Relaxed structures from a DFT study of a vacancy of Se in ZnSe (F-43m)

They can include metastable forms and reference structures, such as a clean host or a free molecule. Learned potentials proposed many of the starting structures, and made any amorphous part.

A periodic cell (Se127Zn128, charge +2), relaxed in DD-r2SCAN (15.6% exact exchange):
255
Lattice="-11.328 11.328 11.328 11.328 -11.328 11.328 11.328 11.328 -11.328" pbc="T T T"
Zn 11.325 8.496 -8.491
Zn 8.497 11.315 -8.497
Se 9.911 7.08 -7.08
Se 7.082 9.907 -7.082
Zn 8.497 8.491 -5.664
Zn 5.676 11.3 -5.651
Se 7.077 7.082 -4.251
Se 12.74 7.081 -4.253
Se 9.909 9.914 -4.251
Se 4.249 4.253 -4.245
Se 9.913 4.251 -4.246
Se 4.246 9.907 -4.245
Se 7.079 12.745 -4.248
Zn 14.146 5.651 -2.859
Zn 5.664 2.845 -2.83
Zn 2.831 5.669 -2.83
Zn 8.485 5.662 -2.842
Zn 5.663 8.491 -2.83
Zn 11.325 8.497 -2.845
Zn 2.83 11.315 -2.83
Zn 8.5 11.322 -2.827
Zn 5.668 14.115 -2.787
Zn 2.841 17.002 -2.768
Se 4.259 1.43 -1.402
Se 9.911 1.415 -1.416
Se 1.418 4.246 -1.418
Se 12.743 4.248 -1.415
Se 7.082 4.251 -1.414
Se 4.247 7.08 -1.416
Se 9.897 7.091 -1.43
Se 1.413 9.909 -1.414
Se 7.076 9.914 -1.418
Se 4.236 12.73 -1.402
Se 1.412 15.573 -1.412
Zn -0.006 0.005 0.006
Zn 5.664 0.002 0.013
Zn 2.829 2.842 0.01
Zn 8.489 2.827 -0.005
Zn 14.154 2.787 -0.044
Zn 0.012 5.663 -0.002
Zn 5.658 5.664 -0.002
Zn 11.283 5.659 -0.044
Zn 2.836 8.496 -0.002
Zn 8.482 8.497 -0.002
Zn 0.005 11.333 -0.005
Zn 5.665 11.318 0.01
Zn 2.83 14.158 0.013
Zn -0.003 16.991 0.013
Se 4.249 -1.413 1.421
Se 9.913 -1.414 1.419
Se 1.418 1.414 1.414
Se 7.082 1.418 1.419
Se 12.743 1.417 1.416
Se 18.41 1.412 1.413
Se -1.412 4.245 1.413
Se 9.912 4.248 1.416
Se 15.607 4.224 1.392
Se 4.249 4.251 1.419
Se 1.42 7.078 1.413
Se 7.074 7.081 1.413
Se 12.719 7.112 1.392
Se -1.418 9.912 1.416
Se 4.245 9.909 1.419
Se 9.907 9.915 1.413
Se 1.413 12.742 1.419
Se 7.076 12.746 1.414
Se -1.419 15.574 1.419
Se 4.246 15.573 1.421
Se 1.412 18.406 1.421
Se -1.415 21.237 1.414
Zn 13.797 5.302 2.47
Zn 5.662 -2.834 2.837
Zn 2.831 0.002 2.837
Zn 8.485 -0.01 2.83
Zn 14.146 -0.028 2.819
Zn 0.012 2.83 2.831
Zn 5.658 2.83 2.832
Zn 11.283 2.787 2.827
Zn 16.981 2.768 2.842
Zn -2.769 5.674 2.842
Zn 2.836 5.665 2.833
Zn 8.468 5.651 2.819
Zn 0.027 8.509 2.819
Zn 5.658 8.494 2.834
Zn 11.264 8.486 2.842
Zn 2.836 11.33 2.832
Zn 8.482 11.33 2.831
Zn -2.788 11.372 2.827
Zn 0.009 14.17 2.83
Zn 5.663 14.158 2.837
Zn -2.831 16.997 2.832
Zn 2.833 16.993 2.837
Se 4.247 -4.248 4.248
Se 9.911 -4.248 4.248
Se 15.575 -4.248 4.248
Se 1.418 -1.419 4.246
Se 7.077 -1.419 4.25
Se 12.74 -1.421 4.25
Se -1.403 1.402 4.237
Se 4.247 1.416 4.248
Se 15.575 1.383 4.248
Se 1.42 4.245 4.246
Se 7.074 4.245 4.25
Se -1.383 7.08 4.248
Se 4.247 7.08 4.248
Se 9.878 7.08 4.248
Se 1.42 9.915 4.25
Se 7.074 9.915 4.246
Se 4.247 12.744 4.248
Se -4.246 15.581 4.25
Se 1.418 15.579 4.25
Se 9.897 1.402 4.259
Se 12.719 4.224 4.28
Se -4.224 9.936 4.28
Se -1.403 12.758 4.259
Zn 11.325 -5.659 5.664
Zn 16.99 -5.659 5.663
Zn 2.833 -2.834 5.659
Zn 8.497 -2.832 5.659
Zn 14.161 -2.837 5.663
Zn 0.009 -0.01 5.666
Zn 5.663 0.002 5.659
Zn 11.325 -0.013 5.665
Zn -2.788 2.787 5.669
Zn 2.836 2.83 5.664
Zn 8.482 2.83 5.665
Zn 14.169 2.768 5.654
Zn 0.027 5.651 5.677
Zn 5.659 5.665 5.663
Zn 11.264 5.674 5.654
Zn -2.769 8.486 5.654
Zn 2.836 8.494 5.663
Zn 8.468 8.509 5.677
Zn 0.012 11.33 5.665
Zn 5.658 11.33 5.664
Zn -2.83 14.173 5.665
Zn 2.831 14.158 5.659
Zn -0.003 16.992 5.659
Zn -5.303 5.302 6.026
Se 7.082 -4.25 7.075
Se 12.746 -4.25 7.077
Se 4.246 -1.413 7.075
Se 9.909 -1.419 7.082
Se 1.413 1.418 7.077
Se 7.076 1.414 7.082
Se 12.74 1.412 7.083
Se -1.418 4.248 7.08
Se 9.907 4.245 7.083
Se 15.543 4.224 7.104
Se 4.245 4.251 7.077
Se 12.719 7.048 7.104
Se -4.224 7.112 7.104
Se 1.42 7.082 7.083
Se 7.074 7.078 7.083
Se -7.049 9.936 7.104
Se -1.412 9.915 7.083
Se 4.249 9.909 7.077
Se 9.912 9.912 7.08
Se -4.246 12.748 7.083
Se 1.418 12.746 7.082
Se 7.081 12.742 7.077
Se 4.249 15.573 7.075
Zn 11.322 -8.49 8.501
Zn 8.497 -5.665 8.483
Zn 5.676 -2.819 8.469
Zn 11.337 -2.83 8.486
Zn 2.83 0.002 8.483
Zn 8.5 0.005 8.49
Zn 0.005 2.827 8.501
Zn 5.665 2.842 8.486
Zn 11.325 2.83 8.498
Zn -2.788 5.659 8.54
Zn 2.836 5.664 8.498
Zn 8.482 5.663 8.498
Zn 0.012 8.497 8.498
Zn 5.658 8.496 8.498
Zn 11.283 8.501 8.54
Zn -2.83 11.33 8.498
Zn 2.829 11.318 8.486
Zn 8.489 11.333 8.501
Zn -8.502 11.372 8.54
Zn -0.006 14.155 8.49
Zn 5.664 14.158 8.483
Zn -5.675 8.486 8.56
Se 9.911 -9.912 9.912
Se 7.082 -7.083 9.908
Se 9.925 -4.26 9.898
Se 4.247 -4.248 9.879
Se 1.412 -1.413 9.908
Se 7.079 -1.416 9.913
Se -1.416 1.415 9.912
Se 4.236 1.43 9.898
Se 9.912 1.416 9.912
Se -4.249 4.248 9.911
Se 7.076 4.246 9.914
Se 1.413 4.251 9.91
Se -7.081 7.08 9.945
Se -1.403 7.091 9.926
Se 4.247 7.08 9.912
Se 9.897 7.068 9.926
Se -9.913 9.912 9.911
Se -4.246 9.915 9.916
Se 1.418 9.914 9.914
Se 7.081 9.909 9.91
Se 4.259 12.73 9.898
Zn 8.498 -8.498 11.326
Zn 5.653 -5.654 11.264
Zn 2.842 -2.842 11.265
Zn 8.54 -2.827 11.284
Zn -0.003 0.002 11.326
Zn 5.668 0.044 11.284
Zn -2.828 2.827 11.334
Zn 2.83 2.845 11.326
Zn 8.5 2.838 11.323
Zn 0.009 5.662 11.338
Zn 5.663 5.669 11.326
Zn -2.83 8.497 11.341
Zn 2.831 8.491 11.326
Zn 8.485 8.498 11.338
Zn -0.005 11.322 11.323
Zn 5.664 11.315 11.326
Zn -5.652 5.651 11.356
Zn -8.51 8.509 11.356
Se 7.104 -4.28 12.72
Se 4.215 -1.392 12.72
Se 1.412 1.42 12.741
Se 7.079 1.415 12.744
Se -1.419 4.251 12.742
Se 4.246 4.253 12.741
Se -4.246 7.082 12.749
Se 1.418 7.082 12.747
Se 7.077 7.078 12.747
Se 4.249 9.907 12.741
Zn 6.025 -2.47 13.798
Zn 5.676 2.859 14.147
Zn 2.841 0.063 14.17
Zn -0.003 2.845 14.159
Zn -2.831 5.664 14.165
Zn 2.833 5.669 14.161
Zn -0.003 8.491 14.16
Zn 5.662 8.491 14.161
Se 7.103 -7.104 15.544
Se 1.391 -1.392 15.544
Se -1.431 1.43 15.565
Se 4.247 1.449 15.576
Se -4.251 4.251 15.574
Se 1.412 4.253 15.574
Zn -0.045 0.044 16.997
Zn 5.653 0.063 16.982
Zn -2.843 2.842 16.994
Zn 2.818 2.859 17.005
Zn -5.666 5.665 16.987
Zn 2.469 -2.47 17.354
Se 1.415 1.415 18.408
Se -1.415 4.246 18.405

A periodic cell (Se127Zn128), relaxed in DD-r2SCAN (15.6% exact exchange):
255
Lattice="-11.328 11.328 11.328 11.328 -11.328 11.328 11.328 11.328 -11.328" pbc="T T T"
Se 9.912 9.913 -9.912
Zn 11.279 8.479 -8.473
Zn 8.495 11.33 -8.495
Se 7.095 9.885 -7.096
Se 12.731 9.894 -7.085
Zn 16.981 5.663 -5.66
Zn 8.515 8.406 -5.745
Zn 14.154 8.491 -5.658
Zn 5.674 11.304 -5.674
Zn 11.327 11.317 -5.66
Zn 8.495 14.156 -5.66
Se 7.09 7.068 -4.262
Se 12.729 7.066 -4.265
Se 9.9 9.864 -4.292
Se 7.077 12.731 -4.251
Se 4.26 15.564 -4.26
Se 4.247 9.909 -4.248
Zn 8.5 11.295 -2.858
Zn 2.865 16.998 -2.865
Zn 5.661 2.838 -2.83
Zn 11.318 2.84 -2.838
Zn 2.841 5.666 -2.842
Zn 8.503 5.654 -2.838
Zn 14.153 5.661 -2.843
Zn 5.671 8.487 -2.844
Zn 11.324 8.49 -2.843
Zn 2.826 11.322 -2.827
Zn 5.664 14.147 -2.825
Se 4.246 1.419 -1.413
Se 9.915 1.416 -1.412
Se 21.234 1.417 -1.416
Se 1.421 4.25 -1.422
Se 12.743 4.246 -1.416
Se 18.39 4.242 -1.431
Se 7.079 4.252 -1.412
Se 4.245 7.088 -1.416
Se 9.91 7.079 -1.416
Se 15.573 7.08 -1.424
Se 1.401 9.929 -1.402
Se 7.073 9.909 -1.419
Se 12.744 9.91 -1.424
Se 4.229 12.749 -1.404
Se 9.905 12.727 -1.431
Se 1.442 15.558 -1.442
Se 7.08 15.571 -1.416
Zn 0.284 17.276 -0.284
Zn -0.003 0.007 0.003
Zn 5.673 0.009 -0.001
Zn 2.83 2.836 0.003
Zn 8.498 2.835 0.001
Zn 14.157 2.827 -0.001
Zn 19.813 2.836 -0.004
Zn 0.002 5.665 -0.003
Zn 5.66 5.67 0.001
Zn 11.33 5.667 0
Zn 16.988 5.663 -0.005
Zn 2.825 8.507 0.003
Zn 8.49 8.494 -0.001
Zn 5.653 11.324 0.001
Zn 11.327 11.325 -0.005
Zn -0.004 11.37 0.004
Zn 2.814 14.137 0.049
Zn 8.499 14.149 -0.004
Se 4.26 -1.404 1.428
Se 9.913 -1.417 1.419
Se 1.416 1.417 1.421
Se 7.083 1.42 1.421
Se 12.759 1.399 1.422
Se 18.404 1.414 1.414
Se -1.414 4.244 1.414
Se 4.246 4.25 1.419
Se 15.574 4.245 1.414
Se 9.914 4.251 1.42
Se 1.415 7.08 1.418
Se 7.062 7.095 1.422
Se 12.749 7.086 1.414
Se -1.42 9.925 1.42
Se 9.908 9.911 1.414
Se 4.199 9.956 1.427
Se 7.077 12.74 1.414
Se 4.249 15.576 1.416
Se 1.442 18.434 1.434
Se 1.272 12.873 1.451
Zn -0.478 14.422 2.57
Zn -2.571 16.514 2.57
Zn 5.664 -2.839 2.845
Zn 11.328 -2.834 2.838
Zn 2.824 0 2.845
Zn 8.495 -0.004 2.836
Zn 14.185 -0.033 2.828
Zn 0.004 2.836 2.843
Zn 5.66 2.831 2.836
Zn 11.331 2.821 2.828
Zn 16.987 2.828 2.833
Zn -2.829 5.663 2.829
Zn 2.829 5.665 2.838
Zn 8.485 5.668 2.828
Zn 14.158 5.661 2.829
Zn -0.01 8.502 2.824
Zn 5.631 8.522 2.828
Zn 11.325 8.495 2.829
Zn 8.492 11.324 2.833
Zn 2.742 11.409 2.812
Zn 5.666 14.159 2.833
Zn -2.854 11.325 2.853
Zn 2.814 16.943 2.855
Se 1.272 15.541 4.119
Se -1.452 18.264 4.119
Se -4.245 4.243 4.245
Se 12.744 4.243 4.247
Se -1.413 7.076 4.249
Se 9.906 7.08 4.247
Se 15.574 7.077 4.245
Se 1.403 9.926 4.237
Se 12.74 9.911 4.245
Se -1.438 12.782 4.21
Se 4.22 12.76 4.232
Se -4.21 15.554 4.21
Se 4.229 18.396 4.243
Se 9.905 -4.233 4.266
Se 7.077 -1.413 4.261
Se 12.746 -1.419 4.254
Se -1.415 1.414 4.252
Se 4.251 1.414 4.261
Se 9.913 1.412 4.251
Se 15.579 1.403 4.25
Se 1.431 4.242 4.266
Se 7.076 4.25 4.251
Se 4.245 7.083 4.254
Se -4.258 9.898 4.258
Se 7.066 9.915 4.25
Zn -0.012 11.365 5.627
Zn 2.741 14.18 5.583
Zn -5.628 16.981 5.627
Zn -0.004 16.988 5.623
Zn 11.327 -5.658 5.667
Zn 8.5 -2.806 5.697
Zn 14.171 -2.841 5.657
Zn 5.674 0.01 5.688
Zn 11.327 -0.004 5.675
Zn 2.857 2.836 5.697
Zn 8.495 2.832 5.662
Zn 14.152 2.819 5.664
Zn -5.655 5.665 5.655
Zn 0.005 5.663 5.667
Zn 5.66 5.663 5.675
Zn 11.325 5.661 5.657
Zn -2.826 8.494 5.666
Zn 2.823 8.508 5.657
Zn 8.483 8.489 5.664
Zn -5.668 11.325 5.667
Zn 5.639 11.338 5.654
Zn -2.854 14.139 5.667
Zn 8.492 14.159 5.668
Se 4.199 15.565 7.036
Se 9.908 -7.078 7.081
Se 7.073 -4.245 7.083
Se 12.744 -4.24 7.082
Se 4.247 -1.416 7.083
Se 9.9 -1.371 7.128
Se 1.418 1.41 7.083
Se 7.095 1.432 7.108
Se 12.731 1.421 7.099
Se -1.415 4.245 7.081
Se 4.292 4.237 7.128
Se 9.912 4.248 7.079
Se -4.245 7.077 7.081
Se 1.424 7.08 7.082
Se 7.085 7.068 7.099
Se 12.744 7.081 7.075
Se -7.085 9.908 7.084
Se -1.41 9.928 7.064
Se 4.245 9.912 7.08
Se 9.899 9.924 7.068
Se -4.259 12.734 7.094
Se 7.066 12.742 7.077
Se 1.403 12.755 7.066
Se -7.064 15.582 7.064
Se -1.42 15.573 7.067
Zn 11.325 -8.492 8.497
Zn 8.49 -5.663 8.498
Zn 5.671 -2.82 8.505
Zn 11.324 -2.821 8.502
Zn 2.843 0.008 8.505
Zn 0 2.827 8.499
Zn 11.279 2.809 8.514
Zn 8.473 5.615 8.514
Zn -2.829 5.661 8.497
Zn 2.843 5.661 8.502
Zn -5.656 8.499 8.493
Zn 0.002 8.506 8.486
Zn 5.658 8.491 8.501
Zn 11.333 8.53 8.462
Zn -8.493 11.336 8.493
Zn -2.826 11.326 8.498
Zn 2.823 11.336 8.484
Zn 8.483 11.328 8.503
Zn 5.631 14.164 8.47
Zn 8.515 0.082 8.586
Zn 5.745 2.852 8.586
Se 9.91 -4.248 9.913
Se 7.09 -1.402 9.925
Se 4.262 1.427 9.925
Se 1.415 4.246 9.913
Se -7.075 7.081 9.911
Se -1.415 7.086 9.906
Se 4.264 7.066 9.926
Se 9.894 7.106 9.886
Se -9.912 9.917 9.911
Se -4.246 9.911 9.915
Se 1.424 9.91 9.912
Se 7.085 9.894 9.924
Se 4.244 12.738 9.909
Se 9.876 1.545 10.056
Se 7.208 4.213 10.056
Zn 2.841 -2.822 11.326
Zn 8.503 -2.826 11.338
Zn 5.7 0.037 11.34
Zn 2.838 2.84 11.338
Zn -5.658 5.662 11.331
Zn 0 5.667 11.325
Zn 5.705 5.66 11.332
Zn -8.463 8.53 11.322
Zn -2.829 8.495 11.331
Zn 2.842 8.49 11.331
Zn 0.005 11.325 11.329
Zn 5.66 11.317 11.329
Zn 8.473 8.478 11.377
Zn 8.758 3.095 11.807
Se 7.079 -4.251 12.74
Se 4.264 -1.399 12.738
Se 1.412 1.416 12.74
Se 4.26 4.245 12.747
Se -1.42 4.251 12.742
Se -4.248 7.08 12.749
Se 1.415 7.079 12.746
Se 7.118 1.454 12.766
Se 7.208 6.936 12.779
Se 4.292 9.864 12.755
Zn 5.745 8.406 14.14
Zn 5.661 -2.834 14.154
Zn 2.83 -0.002 14.154
Zn -0.001 2.835 14.157
Zn 5.66 2.811 14.181
Zn -2.829 5.668 14.171
Zn 2.838 5.654 14.152
Se -1.421 1.42 15.572
Se 4.233 1.406 15.586
Se -4.251 4.25 15.58
Se 1.412 4.252 15.576
Se 4.262 7.068 15.565
Zn 2.835 -2.829 16.984
Zn 0.001 0.009 16.983
Zn 2.83 2.838 16.994
Se 1.412 1.419 18.409

A periodic cell (Se127Zn128, charge +2), relaxed in r2SCAN:
255
Lattice="-11.3332 11.3332 11.3332 11.3332 -11.3332 11.3332 11.3332 11.3332 -11.3332" pbc="T T T"
Zn 11.33 8.5 -8.495
Zn 8.501 11.321 -8.5
Se 9.916 7.083 -7.083
Se 7.086 9.911 -7.085
Zn 8.502 8.494 -5.666
Zn 5.679 11.305 -5.653
Se 7.08 7.085 -4.252
Se 12.746 7.085 -4.255
Se 9.914 9.918 -4.252
Se 4.251 4.255 -4.247
Se 9.917 4.252 -4.248
Se 4.248 9.911 -4.247
Se 7.083 12.75 -4.249
Zn 14.152 5.653 -2.861
Zn 5.666 2.845 -2.831
Zn 2.832 5.672 -2.831
Zn 8.489 5.664 -2.843
Zn 5.666 8.494 -2.831
Zn 11.33 8.5 -2.846
Zn 2.832 11.321 -2.831
Zn 8.504 11.326 -2.828
Zn 5.672 14.123 -2.79
Zn 2.843 17.01 -2.769
Se 4.26 1.43 -1.403
Se 9.915 1.416 -1.417
Se 1.418 4.248 -1.418
Se 12.749 4.249 -1.416
Se 7.084 4.252 -1.415
Se 4.249 7.083 -1.417
Se 9.902 7.094 -1.43
Se 1.414 9.914 -1.415
Se 7.08 9.918 -1.418
Se 4.239 12.736 -1.403
Se 1.413 15.58 -1.412
Zn -0.006 0.005 0.007
Zn 5.666 0.002 0.012
Zn 2.83 2.843 0.01
Zn 8.493 2.828 -0.005
Zn 14.16 2.79 -0.043
Zn 0.012 5.666 -0.002
Zn 5.661 5.666 -0.002
Zn 11.289 5.66 -0.043
Zn 2.838 8.5 -0.002
Zn 8.487 8.5 -0.002
Zn 0.006 11.338 -0.005
Zn 5.668 11.323 0.01
Zn 2.832 14.164 0.012
Zn -0.003 16.999 0.012
Se 4.251 -1.413 1.422
Se 9.917 -1.415 1.419
Se 1.418 1.415 1.415
Se 7.084 1.418 1.419
Se 12.749 1.417 1.416
Se 18.419 1.412 1.414
Se -1.413 4.247 1.414
Se 9.916 4.249 1.416
Se 15.615 4.225 1.392
Se 4.251 4.252 1.419
Se 1.421 7.082 1.413
Se 7.077 7.085 1.413
Se 12.724 7.116 1.392
Se -1.417 9.917 1.416
Se 4.248 9.914 1.419
Se 9.911 9.919 1.414
Se 1.414 12.748 1.419
Se 7.08 12.751 1.415
Se -1.419 15.581 1.419
Se 4.248 15.58 1.422
Se 1.413 18.415 1.422
Se -1.416 21.247 1.415
Zn 13.804 5.305 2.472
Zn 5.664 -2.835 2.838
Zn 2.832 0.002 2.839
Zn 8.489 -0.01 2.831
Zn 14.152 -0.028 2.82
Zn 0.012 2.831 2.833
Zn 5.661 2.831 2.833
Zn 11.289 2.79 2.827
Zn 16.988 2.769 2.844
Zn -2.77 5.677 2.844
Zn 2.837 5.668 2.835
Zn 8.471 5.653 2.82
Zn 0.027 8.513 2.82
Zn 5.661 8.498 2.835
Zn 11.269 8.489 2.844
Zn 2.838 11.335 2.833
Zn 8.487 11.335 2.833
Zn -2.791 11.376 2.827
Zn 0.009 14.176 2.831
Zn 5.666 14.164 2.839
Zn -2.832 17.005 2.833
Zn 2.834 17.001 2.838
Se 4.249 -4.25 4.25
Se 1.419 -1.419 4.248
Se -1.403 1.403 4.239
Se 4.249 1.416 4.25
Se 1.421 4.246 4.248
Se 7.077 9.92 4.248
Se 9.916 -4.25 4.25
Se 15.582 -4.25 4.25
Se 7.08 -1.419 4.252
Se 12.746 -1.422 4.252
Se 9.902 1.403 4.261
Se 15.582 1.382 4.25
Se 7.077 4.246 4.252
Se 12.724 4.225 4.283
Se -1.383 7.083 4.25
Se 4.249 7.083 4.25
Se 9.881 7.083 4.25
Se -4.226 9.941 4.283
Se 1.421 9.92 4.252
Se 4.249 12.75 4.25
Se -1.404 12.763 4.261
Se -4.247 15.588 4.252
Se 1.418 15.586 4.252
Zn 11.33 -5.662 5.667
Zn 16.998 -5.662 5.665
Zn 2.834 -2.835 5.662
Zn 8.501 -2.833 5.661
Zn 14.167 -2.838 5.665
Zn 0.009 -0.01 5.669
Zn 5.666 0.002 5.661
Zn 11.33 -0.012 5.667
Zn -2.79 2.789 5.673
Zn 2.838 2.831 5.667
Zn 8.487 2.831 5.667
Zn 14.177 2.769 5.656
Zn 0.027 5.653 5.68
Zn 5.661 5.668 5.665
Zn 11.269 5.677 5.656
Zn -2.77 8.489 5.656
Zn 2.837 8.498 5.665
Zn 8.471 8.513 5.68
Zn 0.012 11.335 5.667
Zn 5.661 11.335 5.667
Zn -2.832 14.179 5.667
Zn 2.832 14.164 5.661
Zn -0.003 16.999 5.661
Zn -5.305 5.304 6.029
Se 7.086 -4.252 7.078
Se 12.752 -4.252 7.081
Se 4.248 -1.413 7.078
Se 9.914 -1.419 7.085
Se 1.414 1.418 7.081
Se 7.08 1.415 7.085
Se 12.746 1.412 7.086
Se -1.417 4.249 7.084
Se 9.911 4.247 7.086
Se 15.55 4.225 7.108
Se 4.248 4.252 7.081
Se -4.225 7.116 7.108
Se 1.421 7.085 7.087
Se 7.077 7.082 7.087
Se 12.724 7.05 7.108
Se -7.051 9.941 7.108
Se -1.413 9.919 7.086
Se 4.251 9.914 7.081
Se 9.916 9.917 7.084
Se 7.084 12.748 7.081
Se -4.248 12.754 7.086
Se 1.418 12.751 7.085
Se 4.251 15.58 7.078
Zn 11.327 -8.493 8.505
Zn 8.501 -5.667 8.488
Zn 5.679 -2.82 8.472
Zn 11.342 -2.831 8.49
Zn 2.832 0.002 8.488
Zn 8.504 0.005 8.493
Zn 0.006 2.828 8.505
Zn 5.668 2.843 8.49
Zn 11.33 2.831 8.502
Zn -2.79 5.66 8.544
Zn 2.838 5.666 8.502
Zn 8.487 5.666 8.502
Zn 0.012 8.5 8.502
Zn 5.661 8.5 8.502
Zn 11.289 8.506 8.543
Zn -2.832 11.335 8.502
Zn 2.83 11.323 8.49
Zn 8.492 11.338 8.505
Zn -8.507 11.376 8.543
Zn -0.006 14.161 8.493
Zn 5.666 14.164 8.488
Zn -5.678 8.489 8.564
Se 9.915 -9.916 9.917
Se 7.085 -7.086 9.912
Se 4.249 -4.25 9.882
Se 9.93 -4.261 9.903
Se 1.413 -1.414 9.912
Se 7.083 -1.416 9.917
Se -1.417 1.416 9.917
Se 4.239 1.43 9.903
Se 9.917 1.417 9.916
Se -4.25 4.249 9.917
Se 7.08 4.248 9.918
Se 1.414 4.252 9.915
Se -1.403 7.094 9.931
Se 4.249 7.083 9.917
Se 9.902 7.073 9.93
Se -9.918 9.917 9.917
Se -4.248 9.919 9.921
Se 1.418 9.918 9.918
Se 7.084 9.914 9.915
Se 4.26 12.736 9.903
Se -7.084 7.083 9.951
Zn 8.501 -8.502 11.331
Zn 5.655 -5.656 11.269
Zn 2.843 -2.844 11.269
Zn 8.542 -2.827 11.29
Zn -0.003 0.002 11.331
Zn 5.672 0.043 11.29
Zn -2.829 2.828 11.34
Zn 2.832 2.845 11.331
Zn 8.504 2.84 11.328
Zn 0.009 5.664 11.343
Zn 5.666 5.672 11.331
Zn -2.832 8.5 11.346
Zn 2.832 8.495 11.331
Zn 8.489 8.502 11.343
Zn -0.006 11.327 11.328
Zn 5.666 11.321 11.331
Zn -5.654 5.653 11.361
Zn -8.514 8.513 11.361
Se 7.107 -4.283 12.725
Se 4.216 -1.392 12.725
Se 1.413 1.421 12.747
Se 7.083 1.416 12.749
Se -1.419 4.252 12.748
Se 4.248 4.255 12.747
Se 4.251 9.911 12.747
Se -4.247 7.085 12.755
Se 1.419 7.085 12.753
Se 7.08 7.081 12.752
Zn 6.028 -2.471 13.804
Zn 2.843 0.064 14.177
Zn -0.003 2.845 14.166
Zn 5.679 2.861 14.153
Zn -2.832 5.666 14.172
Zn 2.834 5.671 14.168
Zn -0.003 8.495 14.166
Zn 5.664 8.495 14.168
Se 7.108 -7.108 15.55
Se 1.391 -1.392 15.55
Se -1.431 1.43 15.573
Se 4.249 1.451 15.583
Se -4.253 4.252 15.582
Se 1.413 4.255 15.582
Zn -0.045 0.044 17.006
Zn 5.655 0.064 16.989
Zn -2.844 2.843 17.002
Zn 2.819 2.861 17.013
Zn -5.669 5.668 16.995
Zn 2.47 -2.471 17.362
Se 1.415 1.416 18.417
Se -1.416 4.248 18.414
